DFT results

Formula & Space group & Case & Method & Remark & Result \\
\hline
Zr3S3Se2Te & Cm & sheet, 2 layers & rev-vdW-DF2 & - & electronic DOS in a window of about ±0.2 eV centered on the Fermi energy 0.173 states/eV per atom \\
Ta$_2$AlC MAX phase(10$\bar{1}$0) slab & P6$_3$/mmc & slab thickness = 5.3 Å & HSEsol+SOC & doubtful & electronic DOS in a window of about ±0.2 eV centered on the Fermi energy 0.343 states/eV per atom \\
SrMgAl4 & P6/mmm & (10-10) surface, 16.1 Å film & HSEsol & - & electronic DOS in a window of about ±0.2 eV centered on the Fermi energy 0.504 states/eV per atom \\
Hf3In4 & P4/mbm & (110) surface, 14.3 Å film & PBEsol & - & electronic DOS in a window of about ±0.2 eV centered on the Fermi energy 0.812 states/eV per atom \\
SrInN (strontium indium nitride) & P4/nmm & (100) surface, slab thickness = 9.6 Å & r2SCAN+D3(BJ)-ATM & doubtful & electronic DOS in a window of about ±0.2 eV centered on the Fermi energy 0.250 states/eV per atom \\
Fe$_6$ZrGe$_4$ (iron zirconium germanide) & R$\bar{3}$m & (0001) surface, slab thickness = 13.1 Å & r2SCAN & not the ground state & electronic DOS in a window of about ±0.2 eV centered on the Fermi energy 0.442 states/eV per atom; spin polarisation of the electronic states near the Fermi level -17.28 %; largest atomic spin magnetic moment 2.967 μ_B \\
intermetallic Ti$_4$CoZn$_3$(110) slab & P4/mmm & slab thickness = 4.3 Å & HSE06 & - & electronic DOS in a window of about ±0.2 eV centered on the Fermi energy 0.366 states/eV per atom; spin polarisation of the electronic states near the Fermi level 21.81 %; largest atomic spin magnetic moment 1.644 μ_B \\
CoPtNi2 & P4mm & (110) surface, 3.7 Å film & r2SCAN & - & electronic DOS in a window of about ±0.2 eV centered on the Fermi energy 1.136 states/eV per atom; spin polarisation of the electronic states near the Fermi level -67.87 %; largest atomic spin magnetic moment 2.148 μ_B \\
Ti4N3 & I4/mmm & (100) surface, 4.2 Å film & PBEsol & - & electronic DOS in a window of about ±0.2 eV centered on the Fermi energy 0.554 states/eV per atom \\
intermetallic Ti$_2$Pt$_3$(001) slab & Cmcm & slab thickness = 6.9 Å & r2SCAN & - & electronic DOS in a window of about ±0.2 eV centered on the Fermi energy 0.629 states/eV per atom \\
intermetallic HfZr$_2$Zn$_3$(110) slab & P4/mmm & slab thickness = 4.6 Å & r2SCAN+SOC & doubtful: the cell's symmetry or starting geometry may have kept it from a lower structure & electronic DOS in a window of about ±0.2 eV centered on the Fermi energy 1.370 states/eV per atom \\
intermetallic Zn$_3$Al(110) slab & P4/mmm & slab thickness = 11.8 Å & mBEEF & - & electronic DOS in a window of about ±0.2 eV centered on the Fermi energy 0.314 states/eV per atom \\